Computed values

Calculations on gaseous GaCl3(py)⁺ (doublet, cation of: trichloro(pyridine)gallium) with ωB97X-D3(BJ) yield a maximum Hirshfeld atomic spin population for Cl of 0.50 and a Hirshfeld spin population on the pyridine ligand of 0.00.

With ωB97X-D3(BJ), we obtain for gaseous GeCl3(NC4H8)⁻ (doublet, anion of: trichloro(pyrrolidino)germane) a maximum Hirshfeld atomic spin population for Cl of 0.21 and a Hirshfeld spin population on the pyrrolidino ligand of 0.05.

Calculations on gaseous SnCl2(OiPr) (name: dichloro(isopropoxo)tin) with ωB97X-D3(BJ) yield a maximum Hirshfeld atomic spin population for Cl of 0.14 and a net spin on the OCH(CH₃)₂ ligand by Hirshfeld partitioning of 0.17.

Calculations on gaseous TiCl3(OH)⁺ (doublet, cation of: trichloro(hydroxo)titanium) with ωB97X-D3(BJ) yield a maximum Hirshfeld atomic spin population for Cl of 0.50 and a sum of Hirshfeld spin populations on O and H of the hydroxo ligand of 0.00.

Calculations on gaseous AsCl2(OEt)⁺ (doublet, cation of: dichloro(ethoxy)arsine) with ωB97X-D3(BJ) (remark: the ion is at best metastable) yield a maximum Hirshfeld atomic spin population for Cl of 0.17 and a Hirshfeld spin population on the ethoxy ligand of 0.23.

With ωB97X-D3(BJ), we obtain for gaseous SiCl3(NCO)⁻ (doublet, anion of: trichloro(isocyanato)silane) a maximum Hirshfeld atomic spin population for Cl of 0.19 and a Hirshfeld spin population on the isocyanato ligand of 0.04.

Calculations on gaseous GeCl3(OSiH3)⁺ (doublet, cation of: trichloro(siloxy)germane) with ωB97X-D3(BJ) (remark: the ion is at best metastable) yield a maximum Hirshfeld atomic spin population for Cl of 0.36 and a Hirshfeld spin population on the siloxo ligand of 0.61.

With ωB97X-D3(BJ), we obtain for gaseous GeCl3(OtBu)⁻ (doublet, anion of: (tert-butoxy)trichlorogermane) a maximum Hirshfeld atomic spin population for Cl of 0.22 and a Hirshfeld spin density on the OtBu ligand of 0.06.

Calculations on gaseous MoCl4(OtBu)⁻ (triplet, anion of: (tert-butoxo)tetrachloromolybdenum) with ωB97X-D3(BJ) yield a maximum Hirshfeld atomic spin population for Cl of 0.10 and a Hirshfeld spin density on the OtBu ligand of 0.08.

With ωB97X-D3(BJ), we obtain for gaseous SnCl3(NiPr2)⁻ (doublet, anion of: trichloro(diisopropylamido)tin) a maximum Hirshfeld atomic spin population for Cl of 0.18 and a Hirshfeld spin population on the diisopropylamido ligand of 0.09.

Calculations on gaseous MoCl4(NCMe)⁻ (quartet, anion of: (acetonitrile)tetrachloromolybdenum) with ωB97X-D3(BJ) yield a maximum Hirshfeld atomic spin population for Cl of 0.13 and a Hirshfeld spin population on the acetonitrile ligand of 0.10.

Calculations on gaseous BCl2(dmae)⁺ (doublet, cation of: dichloro(2-dimethylaminoethoxy)borane) with ωB97X-D3(BJ) yield a maximum Hirshfeld atomic spin population for Cl of 0.37 and a Hirshfeld spin population on the 2-dimethylaminoethoxo ligand of 0.61.